Calculated properties

r²SCAN+rVV10 run on 2×1-reconstructed Si(001), otherwise H-terminated, reaction SiH2Cl2(g) → SiH2Cl* + Cl* (dissociative adsorption) at the two atoms of one dimer (bare Ge and bare Ge), surface supercell of 2.36 nm² finished: d(Si–Ge) at the TS (bond formed) = 2.65 angstrom, d(Cl–Ge) at the TS (bond formed) = 2.40 angstrom, R(Si-Cl) in the transition-state geometry, bond broken = 2.32 angstrom, lower bound on ν‡ (imaginary mode, absolute value) = 85 1/cm
r²SCAN+rVV10 run on 2×1-reconstructed Ge(001), otherwise H-terminated, reaction SiHCl3(g) → SiHCl2* + Cl* (dissociative adsorption) at the two atoms of one dimer (bare Ge and bare Ge), surface supercell of 2.56 nm² finished: d(Si–Ge) at the TS (bond formed) = 2.85 angstrom, d(Cl–Ge) at the TS (bond formed) = 2.53 angstrom, R(Si-Cl) in the transition-state geometry, bond broken = 2.18 angstrom, lower bound on ν‡ (imaginary mode, absolute value) = 65 1/cm